With PBEsol + Kubo-Greenwood, we obtain for randomly placed Ge atoms on Al sites in Al in Fm-3m (25.0 per 100 lattice sites, atoms at rest, averaged over directions) a residual resistivity ρ_0 of 11.2 micro-ohm cm and a residual electrical resistivity normalized by defect concentration of 0.45 μΩ cm per % of sites. With PBEsol + Kubo-Greenwood, we obtain for randomly placed Mg atoms on Al sites in Al3Sc in Pm-3m (2.9 per 100 lattice sites, or 4% of the Al sites, atoms at rest, averaged over directions) (remark: the extrapolation to zero broadening is over 20% unsure) a residual resistivity ρ_0 of 4.0 micro-ohm cm and a residual electrical resistivity normalized by defect concentration of 1.4 μΩ cm per % of sites. With LDA + Kubo-Greenwood on PBEsol geometries, we obtain for antisite disorder in ZrSi2 in Cmcm (long-range order parameter 0.49, where 1 is ordered and 0 random, atoms at rest, averaged over directions) (remark: not checked against measurements; the lattice partly rebuilt itself on relaxing; a cell changed shape, which a film might not allow; not fully relaxed) a residual resistivity ρ_0 of 170 micro-ohm cm. Calculations on randomly placed As atoms on Ru sites in Ru in P63/mmc (3.1 per 100 lattice sites, atoms at rest, averaged over directions) with PBEsol + Kubo-Greenwood yield a residual resistivity ρ_0 of 26.6 micro-ohm cm and a residual electrical resistivity normalized by defect concentration of 8.5 μΩ cm per % of sites. With LDA + Kubo-Greenwood on PBEsol geometries, we obtain for Ru randomly substituted for W in WC in P-6m2 (11.8 per 100 lattice sites, or 24% of the W sites, atoms at rest, averaged over directions) a residual resistivity ρ_0 of 166 micro-ohm cm and a residual electrical resistivity normalized by defect concentration of 14 μΩ cm per % of sites. With LDA + Kubo-Greenwood on PBEsol geometries, we obtain for anti-site disordering in Co2Si in Pnma (long-range order parameter 0.51, where 1 is ordered and 0 random, begun with parallel moments, atoms at rest, averaged over directions, two spin channels in parallel) (remark: not checked against measurements; may be somewhat high, as the method gives the perfect crystal a resistivity too; spin mixing could raise it; unreliable and perhaps mostly an artifact, as the method gives even the perfect crystal a sizable resistivity; the host has few or slow carriers, so it may be off severalfold; any ferromagnetism of this host is weak, and may not be real; a cell changed shape, which a film might not allow) a residual resistivity ρ_0 of 132 micro-ohm cm.